vacancy-ordered double perovskite Rb₂TiCl₆ (Fm3̄m, #225) / r²SCAN+rVV10 / ΔE_f -2.2 eV per atom; vs observed: formation enthalpy -1767 kJ/mol
monoclinic Hg₃O₂Cl₂ (P2₁/c, #14) / r2SCAN / ΔE_f -0.6 eV per atom